CaVGe3(10-10) in P6_3/mmc, #194, t_film = 5.3 Å by HISS (remark: doubtful: it includes the strain energy of another functional's geometry) -> surface energy 1.01 J/m2
RuPd2NiGe2 in P4_2/nmc, #137 by v2-sregTM -> calculated band gap 0.00 eV
NbWSe4 in Pmma, #51 by BEEF-vdW -> volume 22.8 Å³/atom
SiTe in C2, #5, atomically thin sheet, 1 monolayer by HSEsol -> calculated smallest direct gap 1.200 eV
wurtzite-stannite Cu2ZnSiSe4, As_Cu center, on 1 of 8 sublattice sites by GGA-PBEsol -> calculated widest gap near the Fermi level 0.527 eV, calculated gap between filled and empty levels 0.527 eV; vs expt.: undoped Cu2ZnSiSe4 (orthorhombic, wurtzite-derived, Pmn21): band gap = 2.2 eV
Rb2BaSn2Se4(100) in C2/m, #12, t_film = 8.1 Å by r²SCAN -> mean distance to the nearest neighbour 2.986 Å, distance between the film's outermost nuclei 6.614 Å, shortest distance between two atoms 2.734 Å
CoPtNi3 in R3m, #160 by HSEsol -> density of states within about 0.2 eV of the Fermi level 0.334 states/eV per atom, spin polarisation near the Fermi level -35.47 %, largest spin moment on one atom 2.011 μB
AlGaTiO5 in Cmc21 by LAK (remark: doubtful: it includes the strain energy of another functional's geometry) -> energy of formation -2.97 eV/atom
PdCuAl2 in P4/mmm, Pt substituting for Cu, 1 in 8 by HSE -> density of states within about 0.4 eV of the Fermi level 0.176 states/eV per atom
Au5Ag(10-10) in P-62m, #189, t_film = 17.2 Å by GGA-PBEsol -> surface energy 1.23 J/m2
Cs2BaI4(010) in C2/m, #12, t_film = 7.6 Å by SG4 -> ionization energy 5.11 eV
In8P2As3Sb3 in Cm by r²SCAN+rVV10 -> calculated gap between filled and empty levels 0.000 eV
Al5GaTe6 in Cm by HSE06+D3(BJ) -> calculated band gap 1.30 eV
Ag2SiSe3(010) in P2_1/c, #14, t_film = 10.3 Å by r²SCAN+rVV10 (remark: doubtful: it includes the strain energy of another functional's geometry) -> surface energy 0.38 J/m2
Nb2SSeTe2 in P3m1, #156, V_Se[0] center, 24-atom supercell, referenced to the pure elements by r²SCAN-L (remark: doubtful: it includes the strain energy of another functional's geometry) -> defect formation energy 2.32 eV
Pb3Sn2Se4Te(11-20) in R3m, #160, t_film = 8.6 Å by DFT-LDA -> ionization energy 4.77 eV
MgYPd4Sn2(10-10) in R-3m, #166, t_film = 6.7 Å by HSE (remark: doubtful: it includes the strain energy of another functional's geometry) -> surface energy 1.24 J/m2
V3SiC(001) in Pnma, #62, t_film = 16.7 Å by rev-vdW-DF2 -> work function 4.45 eV
Y4Ni2Ru2Ga in Cm, #8 by GGA-PBEsol -> calculated band gap 0.00 eV
φ-AgIn2 by r²SCAN+SOC -> density of states within about 0.4 eV of the Fermi level 0.378 states/eV per atom
La3NPBi in P2_1/m, #11, V_P[0] center, 24-atom supercell, referenced to the pure elements by HSE (remark: doubtful: it includes the strain energy of another functional's geometry) -> defect formation energy 3.90 eV
Ti6AuGa5 in Immm, #71 by HSE -> calculated band gap 0.00 eV
ZrAuCu4 in F-43m, #216, V_Au[0] center, 24-atom simulation cell by AM05 -> density of states within about 0.4 eV of the Fermi level 0.478 states/eV per atom
LaIr2Al3 in Cmcm, #63, Ir_Al[0] center (9-fold site), 24-atom supercell, referenced to the pure elements by PET-OMat-S (machine-learned potential) -> defect formation energy 0.85 eV